Computed values

* YAG (yttrium aluminium garnet) (space group #230), Sc-on-Y substitution: DD-RSH-CAM distance between Sc and its nearest neighbor O in the +2 charge state 2.16 Å, displacement of Sc from the lattice site in charge state +2 0.27 Å, distance between Sc and its nearest neighbor O in the -1 charge state 2.30 Å, displacement of Sc from the lattice site in charge state -1 0.00 Å
* wurtzite aluminium nitride, Mg–Si defect pair (Mg_Al–Si_Al), charge +1, spin 1/2, about C1 symmetry, nucleus: N with 4 Al at 1.89 to 1.90 Å, 2.91 Å from the atom with the most spin: r²SCAN on HSE06 geometries (remark: in a test radical the isotropic part was over 25% off the all-electron value) isotropic ¹⁴N hfcc 3.69 MHz, nitrogen-14 anisotropic hyperfine parameter (A∥ − a)/2 3.50 MHz
* adsorbate-free Ir(111), N atom (in C4H12N2Si; bonded to 2 C and Si, and to Ir of the surface) of reacted SiH2(NMe2)2 (split into C4H12N2Si (on Ir) and 2 × H (on Ir)), at a coverage of 0.98/nm²: r²SCAN+rVV10 (remark: other products may be lower) minimum bond distance r_min(N–C) 1.47 Å, maximum N–C bond length 1.48 Å, d_N-Si 1.82 Å, length of the N-Ir bond to the substrate 2.21 Å, Δz above the uppermost heavy atom of the adsorbate-free surface 2.3 Å
* HfO2:(Ca,Nb) in the polar Pca2₁ phase, on 3.12% and 6.25% of cation sites respectively, fully relaxed, one Hf29Nb2CaO64 SQS, uniform switching through the tetragonal P4_2/nmc structure: DFT-LDA (remark: the same calculation in r2SCAN+rVV10 missed its lab check; real films switch at far lower fields) forward intrinsic coercive field (maximum-slope estimate from the switching path) 16.6 MV/cm, backward-switching intrinsic Ec, from the steepest gradient of the energy–polarization path 16.6 MV/cm
* zinc-blende GaP (space group F-43m), Mo on Ga's site, in its lowest form at each charge: HSE06 hybrid DFT (remark: not checked against measurements) variation in defect formation energy with Fermi level at the top of the valence band, charge state -1, isotropic volume change of -1.5% 8 meV, variation in defect formation energy with Fermi level at the top of the valence band, charge state -1, isotropic volume change of +1.5% -7 meV, change in defect formation energy at -2% biaxial strain in the (001) plane, most favorable orientation, charge state -1, Fermi level at the VBM -76 meV, change in defect formation energy at +2% biaxial strain in the (001) plane, most favorable orientation, charge state -1, Fermi level at the VBM -152 meV, E_form(ε = -1%) − E_form(ε = 0), uniaxial σ ∥ [110], q = -1, EF = EV, lowest-energy orientation -58 meV, E_form(ε = +1%) − E_form(ε = 0), uniaxial σ ∥ [110], q = -1, EF = EV, lowest-energy orientation -38 meV
* vitreous Hf2Si2O5N2, reaction Si-N + HBr → Si-Br + H-N of one molecule with one Si-N bond, lowest identified by screening such bonds: rev-vdW-DF2 on r²SCAN+rVV10 geometries (remark: barely checked against measurements; a learned potential made the glass; probably about 0.2 eV too low, to judge by coupled cluster on molecules; the search is unsure in glasses with a metal; the molecule may have easier ways to react; the attacked bond doesn't fully break; a higher saddle may lie on the way) transition-state energy relative to the gas-phase molecule and pristine glass 1.89 eV
* a-GaZnO (Ga:Zn = 2:1), Zn atom (bonded to 4 O at 1.93 to 2.02 Å), sample 3, generated by quenching, no defect introduced: LAK on r²SCAN geometries (remark: such values missed their lab check; a learned potential made the glass) ⁶⁷Zn quadrupole coupling C_Q (eQV_zz/h) 24.1 MHz
* a-GaZnO (Ga:Zn = 5:1), O atom (neighbours Ga at 1.80 Å (which has 4 O), Ga at 1.82 Å (4 O), Zn at 1.97 Å (5 O)), defect-free, melt-quenched sample 7, broadened by 1 eV, energy scale aligned to the experimental peak of ZnO: r²SCAN with a full core hole (remark: such values missed their lab check; a learned potential made the glass) O K-edge XANES onset energy at σ = 0.25 Mb 532.60 eV, E_centroid (O K-edge XAS, 528–548 eV) 539.10 eV, O K-edge NEXAFS peak position (1st of 3) 536.2 eV, hν at the 2nd of 3 O K-edge absorption maxima 537.8 eV, oxygen K-edge NEXAFS peak position (3rd peak out of 3) 543.0 eV
* TaSi2 (space group P6222), interstitial Sb: optB86b-vdW on r²SCAN geometries (remark: not checked against measurements; it pushes an atom of Si off its site) solution energy of Sb relative to bulk Sb 5.63 eV
* zinc-blende InP (space group F-43m), O on P's site next to O on P's site, charge +1, spin 1/2, about Cs symmetry, nucleus: P with 4 In at 2.56 to 2.57 Å, 6.65 Å from the atom with the most spin, mean of 2 alike: HSE06 hybrid DFT (remark: this charge is never the stable one) spin density integrated over the atom's Voronoi cell 0.011 electrons, s contribution to the site's PAW-sphere spin magnetisation 0.001 electrons, Np↑ − Np↓ in the atom's PAW sphere 0.006 electrons
* CH3CHC* → CH2CHC* + H* on Al/Cu-terminated θ-CuAl2(101): harmonic transition-state theory on optB88-vdW//rev-vdW-DF2 (remark: the same calculation in rev-vdW-DF2 missed its lab check on barriers) log10 kf(200 °C) in s⁻¹ -0.5, log10 kf(300 °C) in s⁻¹ 1.8, log10 kf(400 °C) in s⁻¹ 3.4, 300 °C reverse rate constant per site at unit coverages, log10(k/s⁻¹) 4.3
* O-covered Mo(110) (0.50 ML, threefold sites, 2×1), O atom (bonded to C and Si; one of 2 alike) of intact adsorbed Si(OEt)4, at a coverage of 0.89/nm²: r²SCAN on r²SCAN+rVV10 geometries (remark: at best metastable, as a reacted form is lower; the hole is probably overscreened in this small cell) O Bader charge (core-hole state, incl. hole charge) -0.79 e, extra electrons in the adsorbate's Bader volumes with the core hole relative to the ground state (overestimate of charge transfer) 0.28
* α-quartz silicon(IV) oxide (space group #154), Zr–Cu defect pair (Zr_Si–Cu_i), charge 0, spin 1/2, about C1 symmetry, nucleus: O with 2 Si at 1.63 to 1.64 Å and 1 Cu at 2.13 Å, 2.13 Å from the atom with the most spin: r²SCAN on HSE06 geometries (remark: this charge is never the stable one; in a test radical the isotropic part was over 25% off the all-electron value) a_iso(¹⁷O) -31.6 MHz, anisotropic part b of the ¹⁷O hyperfine interaction (A∥ = a_iso + 2b) -2.41 MHz
* Pd(111) with adsorbed NF3 and no other surface species or termination layer, 0.95 intact molecules per nm²: r²SCAN+rVV10 (remark: at best metastable, as a reacted form is lower in r2SCAN+rVV10) distortion energy of the surface on adsorption 0.02 eV, adsorbate preparation energy 0.00 eV, E_int between the deformed adsorbate and surface -0.44 eV, nonlocal correlation contribution to the adsorption energy (dispersion) -0.24 eV, adsorption-induced change in zero-point energy 0.01 eV, maximum harmonic frequency of the adsorbate 905 cm^-1
* Lu–Pb pair (neutral atoms, isolated), lowest-energy state found, with respect to the isolated atoms: scalar-relativistic PBE0 (remark: not checked against measurements; lacks spin-orbit coupling, which matters here) E_int at R = 1.2 Å 139.2 eV, E_int at R = 1.3 Å 92.73 eV, E_int at R = 1.4 Å 62.12 eV, E_int at R = 1.5 Å 41.69 eV, E_int at R = 1.6 Å 27.93 eV, E_int at R = 1.8 Å 12.22 eV
* second transition state for breaking the Si-N bond between SiF3 and NHSi(NH2)3 by HF plus H3O⁺ in water, in a cluster model of silicon nitride, 3 further explicit waters, etchant at 1 mol/L, its parts already together, associative path; at this point: H transfer: ωB97M-V/SMD//B3LYP-D4 Si(central)–N(leaving) Wiberg index 0.60, IAO atomic charge at the Si centre 2.04 e, partial charge on the leaving nitrogen from intrinsic atomic orbital analysis -1.08 e
* adsorbate-free Cu(111), Si atom (in SiH3; bonded to 3 H, and to 3 Cu of the surface) of the adsorbed product of the step SiH3(NiPr2) → SiH3* + NiPr2*, at a coverage of 1.14/nm²: RPBE ΔSCF on r²SCAN+rVV10 geometries (remark: its lab check passed, but had no case like this; the product may have lower forms) BE(Si 2p3/2) relative to the Fermi edge with single-line experimental calibration 99.71 eV
* reaction Pt(CH3)2(CO)2* → Pt(CH3)2(CO)* + CO* on Si-terminated PtSi(011) (axes b < a < c) precovered with 15.8 Si per nm², slab cell with a surface area of 1.58 nm²: harmonic transition-state theory on optB88-vdW//rev-vdW-DF2 (remark: the same calculation in rev-vdW-DF2 missed its lab check on clean surfaces' barriers; the surface itself rearranges; the search may have missed a lower arrangement of the layer; may be too fast, as any rise to the separated fragments isn't counted) log10 kf(200 °C) in s⁻¹ 8.9, log10 kf(300 °C) in s⁻¹ 9.8, log10 kf(400 °C) in s⁻¹ 10.4, log10 of the reactive sticking coefficient at 300 °C 0.0
* protolytic elimination of CH4 from AlH(CH3)2 + CH3CH2OH to form AlH(CH3CH2O)(CH3) in the gas phase: PW6B95-D3(BJ)//ωB97X-D3(BJ) (remark: the same calculation in ωB97M-V missed its lab check on activation energies) enthalpy of activation at 298 K (singlet pathway, from separated reactants) -22.8 kJ mol⁻¹
* anatase TiO2 co-doped with 1 In and 1 Ta on Ti sites per 16 formula units, lowest-energy ordering among those searched, stress-free, space group Pm, ideal anatase axes with a ≤ b, single domain at 0 K, strain fixed: DFT (PBEsol) (remark: the same calculation in r2SCAN+rVV10 missed its lab check; functionals disagree on whether it's polar; the cell is polar, so this may be a frozen ferroelectric's response) εr along b between E = −1 and +1 MV/cm 69.5, electric-field-induced polarisation in the b direction under 1 MV/cm 6.07 μC/cm², Wst (1 MV/cm, E ∥ b) 2.91 J/cm³
* reaction Rh(EtCp)(chd)* + O* → Rh(chd)* + cyclo[C(CH2CH3)(O)CHCHCHCH]* on Rh(211) precovered with 7.9 O per nm², 1.78 nm² cell, chd: 1,3-cyclohexadiene: optB88-vdW//rev-vdW-DF2 (remark: the same calculation in rev-vdW-DF2 missed its lab check on clean surfaces' barriers; the surface itself rearranges; the layer rearranges into a higher form than its reference, and a lower one may exist; DFT didn't follow the whole path; the clean surface's cell may differ in width; the clean surface's value is doubtful; it binds differently on the clean surface) ETS(covered) − ETS(clean), both relative to the gas phase 1.98 eV
* W-site Mn substitution at the coincidence interface joining tetragonal WSi2(110) to Si-terminated 3C-SiC(111), substituting for W 1.3 Å from the interface plane, one solute atom per 0.71 nm², matched at 4:9 surface cells, rotated by 0.2°, SiC strained by -1.7% and -2.5%: r2SCAN meta-GGA (remark: not checked against measurements; an idealized interface, with no sites tried inside the SiC) solute segregation energy, referenced to a substitutional site in bulk WSi2 (negative values favour segregation) -0.74 eV
* bare Ru(0001), band of the antisymmetric deformation of CH3 bonded to In (4 modes per cell) at the reacting site after the step InMe3 → InMe2* + Me*, 1.0 nm² cell: rev-vdW-DF2 (remark: such values missed their lab check in r2SCAN+rVV10; the product may have lower forms) harmonic band position averaged over modes with intensities as weights 1387 cm^-1
* wz-GaN:Mg,Hf with 16.7% Mg and 16.7% Hf as percentages of all cation sites, (0001) film, in-plane biaxial strain 0%, a single quasi-random Ga32Mg8Hf8N48 configuration: DFT-LDA (remark: not checked against measurements) static dielectric constant in the c-plane, strain-clamped 10.47, static dielectric constant along c at fixed strain 12.75